## am-InGaZnO4, O atom (neighbours Ga at 1.86 Å (which has 4 O), Zn at 1.98 Å (4 O), Zn at 2.24 Å (4 O), In at 2.25 Å (5 O); 2.43 Å from the defect) at an O vacancy (charge +2; the missing O was bonded to 2 In, 1 Ga and 1 Zn; nearest metals Ga at 2.1 Å, In at 2.4 Å, Zn at 2.6 Å, In at 2.8 Å and Zn at 3.2 Å), 1 eV broadening, energies calibrated against the measured ZnO peak
LAK with a full core hole on r2SCAN geometries results
remark: not checked against measurements; a learned potential made the glass; includes a lasting rearrangement of the glass
peak cross-section of the O K-edge absorption (1st of 3 peaks): 1.08 Mb
peak cross-section of the O K-edge absorption (2nd of 3 peaks): 0.64 Mb
peak cross-section of the O K-edge absorption (3rd of 3 peaks): 0.32 Mb